Calculated properties

BaF4Zn (Cmc21)
functional: HSE06@PBE
calculated bandgap energy: 7.14 eV